| compound | symmetry | system | theory | remark | result |
|---|---|---|---|---|---|
| ordered In0.5Ga0.5AlO3 | P-3m1, #164 | (10-10)-oriented surface, 8.2 Å slab | PBE+D3(BJ) | - | electron affinity (EA) 4.45 eV |
| ordered YGaAl0.5In0.5N3 | P1, #1 | - | DFT (LDA) | - | heat of formation -1.17 eV atom⁻¹ |
| ordered HfTa1.5Nb0.5C3 | P2/m, #10 | Pb_Ta (site 1 of 2), 1 of 6 replaced | DFT-r2SCAN | - | density of electronic states g(E) within roughly 0.4 eV on either side of the Fermi level 0.258 states/eV per atom |
| InCu3O2 | R-3m | (0001) surface, 13.0 Å film | DFT-PBE | - | theoretical lowest direct band-gap energy E_dir 0.319 eV |
| indium monosulfide (InS) | - | freestanding sheet | DFT-PBEsol | - | VBM depth below vacuum 6.40 eV |
| SnPtS2Se2 | Pm | sheet, 3 layers | DFT-PBE | - | theoretical lowest direct band-gap energy E_dir 0.837 eV |
| Ti5CoIn2N2 | I4/mmm, #139 | - | DFT-r2SCAN | not the ground state | density of electronic states g(E) within roughly 0.4 eV on either side of the Fermi level 0.718 states/eV per atom; degree of spin polarisation around E_F -14.53 %; largest single-site spin moment (m_max) 1.351 Bohr magnetons |
| ZrWN2 | P3 | Hf substituting for Zr (3-fold site), 1 in 9 | DFT-PBE | doubtful: it includes the strain energy of another functional's geometry | substitution energy 0.13 eV |
| CrMnTe2 | R3m | (11-20) surface, 6.6 Å film | DFT-PBE | - | surface formation energy 0.32 J/m^2 |
| La8O4SeS7 | P1, #1 | - | PBEsol+D3(BJ) | - | theoretical band-gap energy 2.12 eV |
| ordered InTe0.5Se0.5 | R3m, #160 | freestanding sheet, 2 layers thick | PBE+D3(BJ) | - | mean NN distance 2.755 Å; vertical height h between the lowest and highest atoms 14.13 Å; avg. interlayer spacing 8.775 Å |
| CuPt-ordered GaAlAs2 | R3m | (11-20) surface, 8.0 Å film | DFT-PBE | - | electron affinity (EA) 4.10 eV |